Calculated properties

Crystal & System & Method & Remark & log10 of the rate constant in s⁻¹ from the adsorbed state at 800 °C & log10 of the rate constant in s⁻¹ from the adsorbed state at 1000 °C \\
\hline
hydrogen-terminated Si(001)-2×1 surface with SB steps in the rebonded configuration & reaction Si2H6(g) + H* → Si2H5* + H2(g) (exchange with a surface group; the molecule's Si atom gives one of its own H atoms to the leaving group, and takes the surface's) at a surface Si atom that is rebonded to a step, 4.73 nm² cell & transition-state theory on r2SCAN+rVV10 & not checked against measurements & 4.1 & 5.6 \\